We ran DFT-r2SCAN on a Nb dopant on an Y site (Nb_Y) in Al3N4Y in Cm, no. 8 (an ordered alloy) (remark: this charge state isn't settled) and found that its distance from the Nb atom to its nearest neighbour, N (charge 0) is 2.04 Å and its displacement of the Nb atom from the lattice site (charge 0) is 0.15 Å.